Computed values

- InAl3P4 (#215), Ta_{i} center, atomically ordered alloy: r2SCAN with HSE06 band edges (remark: a lower state may be missing; spin-orbit coupling matters here, and is left out; less sure for a partly filled d or f shell; a charge may not be stable; an unsure finite-size correction; the host's gap may be too narrow) (4+/2+) thermodynamic transition level above the valence band edge 0.23 eV, (4+/2+) thermodynamic transition level below the conduction band edge 2.18 eV